DFT results

Crystal; Space group; System; Functional; Remark; Surface energy per unit area [J/m2]
Cl5 Cs4 Tl1; I4; (110) surface, 22.7 Å film; MACE-MPA-0 (machine-learned potential); -; 0.21
Ca2Pd6Sb; C2/m; (100) surface, 19.0 Å film; DFT (PBEsol); -; 1.24
Pt1 V2; Fmmm; (001) surface, 5.9 Å film; optB88-vdW; doubtful: it includes the strain energy of another functional's geometry; 3.46
Au1 Ir1 Ti1; C2/m; (100) surface, 4.4 Å film; hybrid DFT (HSE06); doubtful: it includes the strain energy of another functional's geometry; 1.80
ordered Hf2Ge0.5Si0.5; I422; (100) surface, 13.1 Å film; DFT (r2SCAN); -; 2.69
Ir1 La3 Pt1; C2/m; (110) surface, 8.2 Å film; MACE-MPA-0 (machine-learned potential); -; 0.77
C1 Ti3; Immm; (010) surface, 12.5 Å film; hybrid DFT (HSE06); doubtful: it includes the strain energy of another functional's geometry; 1.93
Mo1 Pd2; R-3m; (0001) surface, 6.7 Å film; PET-OMAD-S (machine-learned potential); -; 1.13
PtCu2Al; F-43m; (110) surface, 4.2 Å film; r2SCAN+SOC; doubtful: it includes the strain energy of another functional's geometry; 1.58
Mg5 O6 V1; C2/m; (010) surface, 13.4 Å film; DFT (r2SCAN); doubtful: the run may have ended in a false, metastable or unconverged electronic or spin state; 2.35
CoCu4Al5; C2/m; (100) surface, 10.0 Å film; SevenNet-0 (machine-learned potential); -; 1.32
Pb5S4Se; I4/m; (100) surface, 9.4 Å film; DFT (r2SCAN); -; 0.31
As1 Cu1 Mg1; P63mc; (10-10) surface, 7.1 Å film; BEEF-vdW; doubtful: it includes the strain energy of another functional's geometry; 0.93
Au3 Hf2 Rh1; P4mm; (110) surface, 9.8 Å film; DFT (r2SCAN); -; 1.46
Be2 S1 Se4 Zn3; I-4m2; (100) surface, 3.8 Å film; hybrid DFT (HSE06); -; 0.28
O6 Pt1 Sr2 Ti1; I4/m; (100) surface, 11.0 Å film; hybrid DFT (HSE06); -; 1.31